Computed values

CuFe₂IO₆ [R3] | HSE06 | lowest optical phonon frequency at Γ (imaginary shown as negative) 52.27 cm-1
ilmenite NiTiO3 [R-3], -1% uniaxial strain along [0001] | HSE06 (remark: not the ground state) | maximum spin magnetic moment on a single atom 1.738 μ_B | energy relative to the unstrained structure 0.750 meV atom⁻¹ | σ (uniaxial, tension positive) -2.388 GPa [observed: unstrained NiTiO3 (ilmenite, R-3): ordered moment 2.25 μB (for Ni)]